Simulation summary

| compound | case | theory | remark | result |
|---|---|---|---|---|
| glassy HfO2 | one Kr atom, TS for passage through one cell's bottleneck, a ring of 5 Hf and 5 O, centre 0.69 Å from the closest atom of the undisturbed matrix, closest approach of Kr to Hf 2.53 Å | r²SCAN+rVV10 | a learned potential made the glass; bonds of the glass change; a lower path may be missing | net atomic charge on Kr (Bader) 0.03 e; largest shift in position of a host atom 3.08 Å; ΔE_strain of the amorphous host 5.24 eV; ΔE_strain remaining in the host after gas removal 0.84 eV |
| hydroxylated m-ZrO2(-111) with 4.5 bridging OH/nm² | reaction O-H* + Mo(C6H6)2 → O-Mo(C6H6)(C6H6·H)*, A = 1.33 nm² per cell | optB88-vdW//r²SCAN+rVV10 | r2SCAN+rVV10 missed its lab check on barriers; a lower path may exist; a structure isn't fully relaxed; from a constrained structure, not a true saddle | energy of the transition state with respect to the separated reactants 1.72 eV |
| gas-phase dissociative ionization e⁻ + ZnCl2(SMe2) → ZnCl2 + Me2S⁺ + 2 e⁻ | - | ωB97M-V//ωB97X-D3(BJ) | not checked against measurements | 0 K thermochemical threshold energy 9.32 eV |
| gaseous ZrH | - | PBE0-D3(BJ) | spin-orbit coupling is treated only roughly; a ground state's spin is unsure | molecular dipole moment 2.62 D; HOMO eigenvalue -4.63 eV; calculated HOMO/LUMO gap, ΔEH-L 3.06 eV; E_ZPE 9.5 kJ mol⁻¹; standard entropy S° at 298 K 215 J/(mol K); harmonic frequency of the strongest IR band 1589 cm⁻¹ |
| amorphous Al2O3 with 7.2 OH groups/nm² | C atom (bonded to H, N and C; one of 2 alike) of intact adsorbed pyridine, θ = 0.90 nm⁻² | HSE06 ΔSCF on r²SCAN+rVV10 geometries | not checked against measurements; one small patch, and a learned potential made the glass; the surface is metastable, as it has a lower form; less sure, as electrons probably drifted into a level that the hole pulls down | core-level C 1s binding-energy shift (relative to C bonded to H, N and C in gaseous pyridine) 0.30 eV |
| alpha-quartz SiO2 | F atom occupying an O lattice site next to a F atom occupying an O lattice site (F_{O}–F_{O}), charge -1, spin 1/2, about C1 symmetry, nucleus: Si with 1 F at 1.65 Å, 2 O at 1.70 Å and 1 Si at 2.35 Å, part of the defect and with the most spin | DFT-HSE06 | this charge is never the stable one; the isotropic part lacks core polarization | A_iso(²⁹Si) -584 MHz; A_dip(²⁹Si) (A∥ = A_iso + 2A_dip) -41.5 MHz |
| InGaZnO4 in a low-density amorphous state at 4.75 g/cm³ | O atom (neighbours Zn at 1.85 Å (which has 3 O), In at 2.08 Å (6 O), In at 2.12 Å (5 O); 2.79 Å from the defect) at interstitial H (charge 0; as H on metal; nearest metals Zn at 1.7 Å, Ga at 2.0 Å, Zn at 3.3 Å, Zn at 3.7 Å and In at 3.7 Å) | LAK on r²SCAN geometries | a learned potential made the glass; the structure isn't a minimum in HSE06; this form is never the stable one in HSE06 | s-orbital spin population in the atom's PAW sphere 0.003 electrons; p-electron spin moment of the atom within its PAW sphere 0.107 electrons |
| Mo(110) with 3.6 F/nm² on the terrace | etch step *MoOF3 + *F → MoOF4(g) (the Mo is an adatom, and takes F from the terrace), surface area of 1.12 nm² per cell | rev-vdW-DF2//r²SCAN+rVV10 | not checked against measurements; other bonds change too | reaction energy with the separated products as the final state 4.12 eV; reaction energy to the adsorbed products, before desorption 0.24 eV; desorption energy (E_des) of the gas-phase product 3.88 eV; energy cost of releasing the gaseous product from its lowest adsorbed form found 3.67 eV |
| Si-C bond-breaking step in wet etching of low-k SiCOH (modeled by the SiF3-CH3 cluster) by aqueous OH⁻ | 1 further explicit water, etchant at 1 mol/L, associative path | LC-ωPBE-D3(BJ)/SMD//B3LYP-D4 | this method missed its lab check; with so few waters the separated reactants lie too high, so the etchant seems too reactive | activation free energy at 25 °C (largest rise from the reactants or any earlier minimum) 144.9 kJ mol⁻¹; log10 of the Eyring rate constant per bond (s⁻¹) at 25 °C and 1 M etchant -12.6 |
| gaseous ZnEt(NHMe)⁻ | doublet, anion of: ethyl(methylamido)zinc | ωB97X-D3(BJ) | the ion is at best metastable | Zn–C interatomic distance (central atom to ligand) 2.034 Å; Zn–N distance 1.908 Å; C-Zn-N bond angle 126 deg |
| oxygen interstitial defect in a-In-Ga-O, In/Ga = 2/1 | peroxo site, q = 0 geometry: d(O–Ga) = 2.07 Å, d(O–In) = 2.31 and 2.55 Å, d(O′–In) = 2.14 and 2.19 Å | HSE06 (relaxed in HSE06) | a learned potential made the glass; not checked against measurements, and a related check on crystals missed; one site in one model | effective correlation energy U_eff -1.19 eV |
| gas-phase dissociative ionization e⁻ + SiPh(OMe)3 → Si(OMe)3 + Ph⁺ + 2 e⁻ | - | PBE0-D3(BJ)//ωB97X-D3(BJ) | not checked against measurements | 0 K thermochemical threshold energy 12.66 eV |
| gas-phase dissociative electron attachment e⁻ + TeH(NMe2) → TeH + NMe2⁻ | - | B2GP-PLYP-D3(BJ)//ωB97X-D3(BJ) | not checked against measurements | 0 K thermochemical threshold energy 1.21 eV |
| porous low-k organosilicate glass (SiCOH) with two methyl groups per three Si atoms (simulated as Si27C18O45H54) | reaction Si-CH3 + HF → Si-F + CH4 of one molecule with one Si-CH3 bond, one representative 1.84 Å Si–C bond, first shell of attacked Si: 3 O + 1 C, of leaving C: 3 H + 1 Si at 110°, 111° and 112° from the bond, values for the reacted structure | r²SCAN+rVV10 | the glass is a bond-switching model | Si–F distance (attacked atom to the molecule's F) 1.59 Å |
| CH2CO_ads on iridium (211) | - | rev-vdW-DF2 | - | closest C(ads)–Ir(surf) contact 2.02 Å; internal C-H bond length of the adsorbate 1.10 Å; intramolecular C–C bond length of the adsorbed species 1.51 Å; internal C-O bond length of the adsorbate 1.20 Å |
| tetragonal (P42/nmc) ZrO2 co-doped with 12.5 at.% Gd and 12.5 at.% Ta (cation basis) | cell and ions relaxed to zero stress, single Zr24Gd4Ta4O64 SQS cell | r²SCAN+rVV10 | - | average Z*_Born(Gd) 4.11 e; average Z*_Born(Zr) 5.46 e; average Z*_Born(Ta) 6.05 e; average Z*_Born(O) -2.68 e |